Simulation summary

Task: estimate the PBE result for Te7Se2 in P1.
Answer: density 5.813 g/cm³, mean distance to the nearest neighbour 2.740 Å, lattice constant a 7.227 Å, lattice constant b 7.324 Å, lattice constant c 7.339 Å and mean distance from Te to its 2 nearest neighbours 2.817 Å

Q: What does PBEsol give for In$_2$Al$_2$AsSb$_3$ in Pm, monoclinic?
A: The density is 4.987 g/cm³, the mean distance to the nearest neighbour is 2.636 Å, the lattice constant a is 7.244 Å, the lattice constant b is 4.383 Å, the lattice constant c is 7.592 Å and the β of the conventional cell is 90.06 °.

Task: estimate the PBE result for HfZrSO$_3$ in Amm2, orthorhombic.
Answer: density 6.504 g/cm³, mean distance to the nearest neighbour 2.186 Å, lattice constant a 3.352 Å, lattice constant b 6.782 Å, lattice constant c 7.856 Å and mean distance from O to its 3 nearest neighbours 2.123 Å

Q: What does PBEsol give for lithium tellurate (Li$_2$TeO$_4$) in Cmcm, orthorhombic?
A: The density is 4.112 g/cm³, the mean distance to the nearest neighbour is 1.883 Å, the lattice constant a is 5.884 Å, the lattice constant b is 8.947 Å, the lattice constant c is 6.304 Å and the mean distance from Te to its 4 nearest neighbours is 1.841 Å.
Measurements on Li2TeO4 (tetragonal, distorted inverse spinel, P4122) find a density of 4.48 g/cm³ (measured density).

Task: estimate the PBEsol result for Mg$_3$CdH$_8$ in Cmmm, orthorhombic.
Answer: density 2.571 g/cm³, mean distance to the nearest neighbour 1.945 Å, lattice constant a 6.385 Å, lattice constant b 6.473 Å, lattice constant c 6.045 Å and mean distance from H to its 3 nearest neighbours 1.964 Å

Task: estimate the PBE result for ZnNiCr$_4$Se$_8$ in F$\bar{4}$3m, cubic (remark: doubtful).
Answer: density 5.616 g/cm³, mean distance to the nearest neighbour 2.443 Å, lattice constant a 10.45 Å, mean distance from Ni to its 4 nearest neighbours 2.364 Å and mean distance from Zn to its 4 nearest neighbours 2.452 Å

Task: estimate the LDA result for zinc-blende gallium arsenide in F$\bar{4}$3m, cubic (remark: doubtful).
Answer: density 5.438 g/cm³
Measurements on it find a density of 5.32 g/cm³ (semi-insulating).

Task: estimate the PBEsol result for L10 CoPd.
Answer: density 10.84 g/cm³, mean distance to the nearest neighbour 2.612 Å, mean distance from Pd to its 12 nearest neighbours 2.616 Å and mean distance from Co to its 12 nearest neighbours 2.616 Å

Q: What does PBE give for Ga$_4$AlIn$_3$Sb$_8$ in P3m1, trigonal?
A: The density is 5.196 g/cm³, the mean distance to the nearest neighbour is 2.725 Å, the lattice constant a is 8.991 Å, the lattice constant c is 7.415 Å, the mean distance from Al to its 4 nearest neighbours is 2.699 Å and the mean distance from In to its 4 nearest neighbours is 2.834 Å.

Q: What does PBE give for Fe2CoPt2Mn2Ni in C2/m?
A: The density is 11.45 g/cm³, the mean distance to the nearest neighbour is 2.617 Å, the lattice constant a is 9.114 Å, the lattice constant b is 5.367 Å, the lattice constant c is 5.234 Å and the β of the conventional cell is 124.3 °.

Task: estimate the PBE result for TaNb$_3$O$_{10}$ in Pm, monoclinic.
Answer: density 4.146 g/cm³, mean distance to the nearest neighbour 1.860 Å, lattice constant a 5.717 Å, lattice constant b 3.585 Å, lattice constant c 12.11 Å and β of the conventional cell 90.02 °

Task: estimate the PBE result for HfGeO4 in Ima2.
Answer: density 3.212 g/cm³, mean distance to the nearest neighbour 1.812 Å, lattice constant a 5.884 Å, lattice constant b 10.50 Å, lattice constant c 10.54 Å and mean distance from Ge to its 4 nearest neighbours 1.763 Å